According to PBEsol ΔSCF on r2SCAN+rVV10 geometries, a C atom (bonded to 3 H and Si; one of 3 alike) of intact adsorbed trimethyl(pyrrolidino)silane on hydroxylated (001) surface of anatase TiO₂ with 4.7 terminal OH groups per nm² (coverage 0.78 per nm²) (remark: not checked against measurements; the real surface's full reconstruction is left out; at best metastable, as a reacted form is lower) has a core-level C 1s binding-energy shift (relative to C bonded to 3 H and Si in gaseous SiMe3(NC4H8)) of -0.26 eV.
At the HSE06 ΔSCF on r2SCAN+rVV10 geometries level, a C atom (in C2H5Zn; bonded to 3 H and C) of the adsorbed product of the step O-H* + ZnEt2 → O-ZnEt* + C2H6 on chlorinated α-Al2O3(0001), with 5.1 terminal Cl and 5.1 bridging OH per nm² (coverage 0.73 per nm²) (remark: not checked against measurements; the product may have lower forms) shows a C 1s chemical shift with respect to C bonded to 3 H and C in diethylzinc vapor of -0.45 eV.
According to PBEsol ΔSCF on r2SCAN+rVV10 geometries, a C atom (bonded to O and 3 C) of intact adsorbed tBuOH on uncovered (0001) face of ruthenium (coverage 0.99 per nm²) (remark: not checked against measurements) has a core-level C 1s binding-energy shift (relative to C bonded to O and 3 C in gaseous tBuOH, after adding the adsorbate-free surface's work function) of -0.35 eV.
According to PBEsol ΔSCF on r2SCAN+rVV10 geometries, a C atom (in C9H17HfN2; bonded to 3 H and N; one of 4 alike) of reacted HfCp(NMe2)3 (split into C9H17FHfN2 (with F from the slab, with no bond to the surface) and C2H6N (on Si)) on F-terminated Si(100)-(2×1) (one F per dimer atom) (coverage 0.85 per nm²) (remark: not checked against measurements; other products may be lower) has a BE(C 1s) − BE(C 1s of C bound to 3 H and one N in gas-phase HfCp(NMe2)3) of 0.44 eV.
According to PBEsol ΔSCF on r2SCAN+rVV10 geometries, a C atom (bonded to 2 H, C and Ru) of intact adsorbed RuCpEt(CO)2 on (-111)-oriented monoclinic HfO₂ after surface hydroxylation (2.3 × 10¹⁴ terminal and 2.3 × 10¹⁴ bridging OH groups/cm²) (coverage 0.76 per nm²) (remark: not checked against measurements) has a core-level C 1s binding-energy shift (relative to C bonded to 2 H, C and Ru in gaseous RuCpEt(CO)2) of -0.34 eV.
At the HSE06 ΔSCF on r2SCAN+rVV10 geometries level, a C atom (in C4H13N2O3Si; bonded to 3 H and N; one of 3 alike) of the adsorbed product of the step O-SiH(NMe2)2* + O3 → O-SiH(NMe2)(NMeCH2-OOOH)* (earlier: SiH(NMe2)3 binds at O-H and loses NMe2 as HNMe2) on α-cristobalite SiO₂ (101) with silanol number αOH = 4.9 nm⁻² (single silanols) (coverage 0.61 per nm²) (remark: not checked against measurements; the product may have lower forms) shows a C 1s BE shift relative to C coordinated to 3 H and one N in tris(dimethylamino)silane (TDMAS) vapor of 0.28 eV.
At the PBEsol ΔSCF on r2SCAN+rVV10 geometries level, a C atom (in CO; bonded to O, and to Si of the surface) of reacted Mo(CO)6 (split into C5MoO5 (on Ge and Si) and CO (on Si)) on bare Si0.5Ge0.5(100), with buckled dimers (p(2×2)) (coverage 0.82 per nm²) (remark: not checked against measurements; one random arrangement of the alloy; other products may be lower; less sure, as electrons probably drifted into a level that the hole pulls down) shows a core-level C 1s binding-energy shift relative to C bonded to O and Mo in gaseous hexacarbonylmolybdenum of -1.99 eV.
According to HSE06 ΔSCF on r2SCAN+rVV10 geometries, a C atom (in C5H2F6O2; bonded to 2 C and O) of reacted hexafluoroacetylacetone (enol) (turned into C5H3F6O3 (with OH from the slab, on Ge)) on OH/H-terminated Ge(100)-(2×1) (one of each per dimer, all OH on the same side of the dimer row) (coverage 0.78 per nm²) (remark: not checked against measurements; other products may be lower; less sure, as electrons probably drifted into a level that the hole pulls down) has a chemical shift in C 1s binding energy against C bonded to O and 2 C in gaseous 1,1,1,5,5,5-hexafluoro-2,4-pentanedione (bonds of 1.31, 1.36 and 1.52 Å to heavy atoms) of -2.60 eV.